DFT results

SnHg₂SiAs₄ (space group Aem2, No. 39) was studied in GGA-PBEsol, where its mass per unit volume equals 6.708 g cm⁻³, its average distance from each atom to its closest neighbor equals 2.491 Å, its a equals 8.406 Å, its unit cell dimension b equals 8.421 Å and its c equals 11.86 Å.